Q: What does PBE give for Ba2ZrVO6 in #123?
A: The ΔE_f is -2.98 eV per atom.

Q: What does PBE give for FeCoNi in #107?
A: The ΔE_f is 0.00 eV per atom.

Q: What does PBE give for LaYCo4P4 in #12?
A: The ΔE_f is -1.00 eV per atom.

Q: What does MACE-MPA-0 (machine-learned potential) give for Zr2NiAuIn in Cmmm?
A: The ΔE_f is -0.52 eV per atom.

Task: estimate the PET-OMat-S (machine-learned potential) result for Pt3Pd3GeSi2 in #189.
Answer: ΔE_f -0.62 eV per atom

Task: estimate the BLYP result for Ga2AlP2N in P3m1 (remark: doubtful: it includes the strain energy of another functional's geometry).
Answer: ΔE_f -0.40 eV per atom

Task: estimate the PET-MAD-S 1.6 (machine-learned potential) result for PbAg4Sb2 in #166.
Answer: ΔE_f 0.01 eV per atom

Q: What does PET-OMat-S (machine-learned potential) give for Ga7NSb6 in #160?
A: The ΔE_f is 0.02 eV per atom.

Q: What does PBE give for Sc2Os3Co2C4 in #55?
A: The ΔE_f is 0.21 eV per atom.

Task: estimate the LDA result for Al2TaNbO8 in Pnc2 (remark: doubtful: it includes the strain energy of another functional's geometry).
Answer: ΔE_f -3.34 eV per atom

Q: What does PBE give for TiVO4 in Pmmm?
A: The ΔE_f is -2.68 eV per atom.

Q: What does PBE give for Nb3WO8 in #10?
A: The ΔE_f is -2.36 eV per atom.

Q: What does rev-vdW-DF2 give for Mo2SeTe3 in #44?
A: The ΔE_f is -0.35 eV per atom.

Task: estimate the r2SCAN result for W3GeO8 in #47.
Answer: ΔE_f -1.90 eV per atom

Q: What does optB88-vdW give for Al4Sb3P in #215?
A: The ΔE_f is -0.36 eV per atom.

Q: What does PBE+D4 give for In2SeS in P-6m2?
A: The ΔE_f is -0.53 eV per atom.